Simulation summary

crystal & symmetry & functional & formation energy [eV per atom] \\
\hline
NiFeS$_{4}$ & P2$_{1}$/c & DFT-r2SCAN & -0.5 \\
L12 Co$_{3}$Pt & - & DFT-r2SCAN & -0.1 \\
V$_{2}$Mo$_{2}$C$_{3}$ & C2/m & DFT-r2SCAN & -0.4 \\
LaMgNi$_{2}$Si$_{2}$ & P$\bar{3}$m1 & DFT-r2SCAN & -0.6 \\